Calculated properties

Y₅ScP₂As₃Sb [Cm] by r2SCAN => density of states within about 0.4 eV of the Fermi level 0.100 states/eV per atom, shear modulus (Hill average) 54.29 GPa, Young's modulus (Hill average) 132.9 GPa, energy of mixing from Sc6P2As3Sb and Y6P2As3Sb in the C2/m structure 24.66 meV/atom, Poisson's ratio (Hill average) 0.224, longitudinal speed of sound in a polycrystal 5.465 km/s
Pt4ZnAl3 [I4/mmm] by PET-MAD-S 1.6 (machine-learned potential) => elastic constant C44 78.00 GPa, Poisson's ratio (Hill average) 0.343, longitudinal speed of sound in a polycrystal 4.328 km/s, transverse speed of sound in a polycrystal 2.113 km/s, elastic Debye temperature 290.6 K
Ca₄Sn₂N [I4₁/amd], (001) surface plane, film thickness 21.5 Å by TM (remark: doubtful: it includes the strain energy of another functional's geometry) => surface energy 0.68 J/m²
RbNaCdO₂ [C2/c] by MACE-MPA-0 (machine-learned potential) => formation energy -1.27 eV per atom
ScAu₂Zn [Fm3̄m], (110) surface plane, film thickness 4.6 Å by HISS => theoretical band gap 0.00 eV
Lu₃TeSe₂H₃ [R32] by r2SCAN => bulk modulus 83 GPa
Hf2MoPd [Fm-3m], (110) surface, 11.5 Å film by HSE06 (remark: doubtful: it includes the strain energy of another functional's geometry) => surface energy 2.24 J/m²
BeTlSbCl₆ [P3] by r2SCAN => electron effective mass 1.44 electron masses